First-principles data

[DFT-PBEsol] Mo in Im-3m, P on Mo's site (remark: this method missed its lab check): relaxation volume = -4.5 Å3, dE_f/dε for biaxial strain in the (110) plane, tension positive = 85 meV/%, strain derivative of the defect formation energy under uniaxial tension along [100] = 38 meV/%
[DFT-r2SCAN] zinc-blende ZnS in #216, H(i)–H(i), in its lowest form at each charge (remark: not checked against measurements): relaxation volume of the defect with charge 0 = 6.9 Å3, lower bound over defect orientations of the formation energy change per unit tensile biaxial strain in the (001) plane, defect charge 0 = -35 meV/%, (dE_f/dε_∥)_max over orientations, (001) biaxial strain, tension positive, q = 0 = -23 meV/%, rate of change of the formation energy with uniaxial-stress tensile strain along [110], q = 0, lowest value over orientations = -18 meV/%, strain sensitivity of the defect formation energy under [110] uniaxial tensile stress, signed maximum over orientations (q = 0) = -12 meV/%
[DFT-HSE06] rutile tin dioxide, V(Sn)–H(i), in its lowest form at each charge (remark: not checked against measurements): relaxation volume at charge -3, Fermi level at the top of the valence band = 8.4 Å3, ΔV_rel (q = -3, EF = EC) = -18.1 Å3, gradient of formation energy against tensile biaxial strain, (001) plane, charge -3, p-type limit (EF at VBM) = -182 meV/%, dE^f/dε under [100] uniaxial tension, charge state -3, EF = EV = -38 meV/%
[DFT-HSE06] 3C-SiC in F-43m, Ir on Si's site, in its lowest form at each charge (remark: not checked against measurements): relaxation volume of the defect with charge 0 = 5.8 Å3, lower bound over defect orientations of the formation energy change per unit tensile biaxial strain in the (001) plane, defect charge 0 = -138 meV/%, (dE_f/dε_∥)_max over orientations, (001) biaxial strain, tension positive, q = 0 = -58 meV/%, rate of change of the formation energy with uniaxial-stress tensile strain along [110], q = 0, lowest value over orientations = -73 meV/%, strain sensitivity of the defect formation energy under [110] uniaxial tensile stress, signed maximum over orientations (q = 0) = -31 meV/%
[DFT-r2SCAN] wurtzite aluminum nitride, point defect N(i), in its lowest form at each charge (remark: not checked against measurements): relaxation volume at charge -1, Fermi level at the top of the valence band = 10.2 Å3, ΔV_rel (q = -1, EF = EC) = 3.4 Å3, gradient of formation energy against tensile biaxial strain, (001) plane, charge -1, p-type limit (EF at VBM) = -330 meV/%, strain sensitivity of the defect formation energy under [100] uniaxial tensile stress, signed minimum over orientations (q = -1, Fermi level at VBM) = -152 meV/%, formation energy change per unit tensile strain under [100] uniaxial stress, highest value over orientations, q = -1, EF at the valence band maximum = -49 meV/%
[DFT-r2SCAN] α-alumina in #167, point defect Mo(Al), in its lowest form at each charge (remark: not checked against measurements): relaxation volume of the defect with charge 0 = 9.3 Å3
[DFT-HSE06] diamond (carbon), point defect H(i), in its lowest form at each charge: relaxation volume at charge +1, Fermi level at the top of the valence band = 3.5 Å3, ΔV_rel (q = +1, EF = EC) = 4.3 Å3, minimum dE_f/dε over defect orientations for biaxial tensile strain in the (001) plane, q = +1, EF at the VBM = -179 meV/%, largest (most positive) strain derivative of the formation energy among defect orientations, (001) biaxial tension, charge state +1, Fermi level at the valence band maximum = -178 meV/%, strain sensitivity of the defect formation energy under [110] uniaxial tensile stress, signed minimum over orientations (q = +1, Fermi level at VBM) = -135 meV/%, formation energy change per unit tensile strain under [110] uniaxial stress, highest value over orientations, q = +1, EF at the valence band maximum = -42 meV/%
[DFT-r2SCAN] Al8Mo3 in #12, point defect V(Mo), site of multiplicity 4 and symmetry m, cell with β = 101°: ΔV_rel, 99-site supercell = -1.2 Å3
[DFT-r2SCAN] CaSi in Cmcm, Ca on Si's site: ΔV_rel, 96-site supercell = 25.8 Å3, Q_Bader(Ca), antisite = 0.49 e, magnetic moment of the antisite Ca atom = 0.37 μB
[DFT-r2SCAN] CaF2 in Fm-3m, interstitial F next to interstitial H, in its lowest form at each charge (remark: not checked against measurements): relaxation volume at charge +1, Fermi level at the top of the valence band = 13.6 Å3, ΔV_rel (q = +1, EF = EC) = 24.4 Å3
[DFT-r2SCAN] NiSi in Pnma, interstitial H, another low site, H next to 2 Ni and 2 Si, 1.58 Å from the nearest ideal Ni site (remark: rough, from a coarse k-mesh): relaxation volume = 3.6 Å3
[DFT-r2SCAN] zinc-blende GaP in F-43m, vacancy of P next to interstitial H, in its lowest form at each charge (remark: not checked against measurements): relaxation volume of the defect with charge 0 = -12.1 Å3, lower bound over defect orientations of the formation energy change per unit tensile biaxial strain in the (001) plane, defect charge 0 = -7 meV/%, (dE_f/dε_∥)_max over orientations, (001) biaxial strain, tension positive, q = 0 = 241 meV/%, rate of change of the formation energy with uniaxial-stress tensile strain along [110], q = 0, lowest value over orientations = -3 meV/%, strain sensitivity of the defect formation energy under [110] uniaxial tensile stress, signed maximum over orientations (q = 0) = 134 meV/%